| Formula | Case | Method | Remark | ΔE<sub>seg</sub> of Si from the film centre (favourable if < 0) [eV per Si] |
|---|---|---|---|---|
| a free-standing (101) film of 6 cation layers cut from tetragonal (P42/nmc) HfO2 | indexed on a 3.6 × 3.6 × 5.2 Å cell, 1×2 cell, bare, doped with 1 Si for Hf per 89 Å² cell, dopants in the outermost cation layer | r2SCAN+rVV10 | this method missed its lab check; the doped film is only metastable | -0.263 |